Computed values

Compound  Symmetry  Functional  Mixing energy relative to InGa4Sb5 and InAl4Sb5 in the R3m structure [meV atom⁻¹]
InAlGa3Sb5  Pm  DFT-LDA  2.004